1. TiRuSi (Pnma): HSE06 DOS near EF (about ±0.4 eV) 0.197 states/eV per atom
2. RbAlSbH(11-20) surface (R3m), 17.5 Å film: r2SCAN calculated bandgap energy 1.56 eV
3. In₅Ga₃Se₄S₄ (P1), substitutional Br on the Se site (site 2 of 4), 1 in 8: r2SCAN+D3(BJ) (remark: doubtful: the moment doesn't fit the electron count, so bands are partly filled on this k-mesh) calculated largest energy gap near the Fermi level 0.716 eV, calculated energy gap between occupied and unoccupied states 0.000 eV
4. TiNi₂Al₅(100) surface (I4/mmm), 7.8 Å film: r2SCAN ⟨dNN⟩ 2.465 Å, distance between the top and bottom atomic planes of the slab 6.051 Å, shortest nearest-neighbor distance 2.320 Å